DFT results

Formula & Space group & System & Functional & Remark & Result \\
\hline
Zr$_{3}$HfS$_{3}$Se$_{5}$ & P3m1 & - & rVV10 & - & arithmetic mean of the Voigt and Reuss shear moduli 23.03 GPa; polycrystalline Young's modulus (Hill) 57.16 GPa; C$_{11}$ 116.2 GPa; C$_{12}$ 25.43 GPa; C$_{13}$ 11.67 GPa \\
GaAgSSe & C2/m & on the lattice of InGaSSe & r2SCAN+rVV10 & - & frequency of the lowest Γ-point optical mode (negative values denote imaginary frequencies) -27.25 cm^-1 \\
Al$_{2}$Co$_{2}$Si & P$\bar{3}$m1 & - & HSE06 & - & formation energy -0.3 eV atom⁻¹ \\
ZnCuZr$_{2}$ & P4/mmm & - & HSE06 & without LO-TO splitting & highest Γ-point phonon frequency 181 cm^-1 \\
Zn2Ga2O5 & R3m & -1.5% biaxial strain in the (10-10) plane & HSE06 & - & frequency of the lowest Γ-point optical mode (negative values denote imaginary frequencies) 63.96 cm^-1 \\
InAlPAs & P2221 & - & PBEsol & - & v$_{t}$ (polycrystal) 2.862 km/s; Debye temperature from elastic constants 329.2 K \\
PbLaNaSeTe2 & Cmcm & - & mBJ & - & theoretical smallest direct gap 1.757 eV \\
ZnBaSi$_{3}$ & I$\bar{4}$m2 & on the lattice of BaZnAl3 & r2SCAN & - & ρλ product along [001] 27.15 10⁻¹⁶ Ω m² \\